With GGA-PBEsol, we obtain for SbAlO3 (R3m) a bulk modulus B0 of 117 GPa.

With MACE-MPA-0 (machine-learned potential), we obtain for GaMgTi2 (I-4m2) a bulk modulus B0 of 94 GPa.

Calculations on BiInPd3Sn (R3) with PET-OMAD-S (machine-learned potential) yield a bulk modulus B0 of 99 GPa.

With PET-OMat-S (machine-learned potential), we obtain for MoTiGaC (P-3m1) a bulk modulus B0 of 158 GPa.

With SevenNet-l3i5 (machine-learned potential), we obtain for CrIr6Ta (P4/mmm) a bulk modulus B0 of 323 GPa.

With GGA-PBEsol, we obtain for GaPtSc2 (P4/mmm) (fixed Sc2CoGa cell) (remark: doubtful: differences from other cells or methods may come from unequal k-meshes, smearings or other settings) a bulk modulus B0 of 147 GPa.

Calculations on GaMn2Mo (Fm-3m) with MACE-MPA-0 (machine-learned potential) yield a bulk modulus B0 of 220 GPa.

Calculations on BaFLiSe (P4/nmm) with WC yield a bulk modulus B0 of 44 GPa.

Calculations on AlSbSe (P21/m) (fixed AlAsSe cell) with r2SCAN+D3(BJ) yield a bulk modulus B0 of 34 GPa.

With r2SCAN meta-GGA, we obtain for AsS4Sc5 (Immm) a bulk modulus B0 of 102 GPa.

Calculations on V2NbCu3 (P4/mmm) with SevenNet-0 (machine-learned potential) yield a bulk modulus B0 of 140 GPa.

With PET-OMat-S (machine-learned potential), we obtain for Co5Ge3Ni (P63/mcm) a bulk modulus B0 of 191 GPa.

With PET-OMAD-S (machine-learned potential), we obtain for As2In5NP2 (R3m) a bulk modulus B0 of 65 GPa.

Calculations on Nb8Ni3Ru (C2/m) with GGA-PBEsol yield a bulk modulus B0 of 203 GPa.

Calculations on GeHfIrLi (F-43m) with HSE06 hybrid DFT yield a bulk modulus B0 of 169 GPa.

Calculations on As4BeGe2Zn (I-42m) with PET-MAD-S 1.6 (machine-learned potential) yield a bulk modulus B0 of 67 GPa.

With r2SCAN meta-GGA, we obtain for Ga3O2Y6 (I4/mmm) a bulk modulus B0 of 78 GPa.

With GGA-PBEsol, we obtain for Cl6GaY (R-3) (fixed BiGaCl6 cell) a bulk modulus B0 of 21 GPa.

With SevenNet-0 (machine-learned potential), we obtain for GeLa6Pb2 (Amm2) (remark: doubtful) a bulk modulus B0 of 45 GPa.

Calculations on CdSnCl6 (R-3) with HSE06 hybrid DFT yield a bulk modulus B0 of 23 GPa.

Calculations on PdCuZn4 (C2/m) with r2SCAN meta-GGA yield a bulk modulus B0 of 129 GPa.

With PET-OMat-S (machine-learned potential), we obtain for AsIn4NSb2 (P3m1) a bulk modulus B0 of 42 GPa.

With PET-OMat-S (machine-learned potential), we obtain for Co4RhTi3 (R-3m) a bulk modulus B0 of 181 GPa.

With GGA-PBEsol, we obtain for GaBN2 (R3m) a bulk modulus B0 of 247 GPa.

Calculations on Ga5N2P2Sb (I-4m2) with PET-OMat-S (machine-learned potential) yield a bulk modulus B0 of 82 GPa.

With PET-OMAD-S (machine-learned potential), we obtain for BiHf (P63/mmc) a bulk modulus B0 of 88 GPa.

Calculations on Mo5Ta2W (I4/mmm) with r2SCAN meta-GGA yield a bulk modulus B0 of 263 GPa.

Calculations on Ba2O6PbTi (P4/mmm) with MACE-MPA-0 (machine-learned potential) yield a bulk modulus B0 of 123 GPa.

With r2SCAN meta-GGA, we obtain for Sc2Ru3Co (R-3m) a bulk modulus B0 of 183 GPa.

Calculations on C4MoNb2Zr (R-3m) with PET-OMAD-S (machine-learned potential) yield a bulk modulus B0 of 270 GPa.

Calculations on Ca3PbH2 (Cmcm) with r2SCAN meta-GGA yield a bulk modulus B0 of 37 GPa.

Calculations on Co6Nb4Ta3 (R-3m) with MACE-MPA-0 (machine-learned potential) yield a bulk modulus B0 of 236 GPa.